DFT results

At the HSE06+D3 level, AlGaTe2 (Cm) (+3% biaxial strain in the (001) plane) shows an electron effective mass of 0.13 m_e.
According to GGA-PBEsol, SrTaCl7 (No. 11) has a formation energy of -1.7 eV/atom.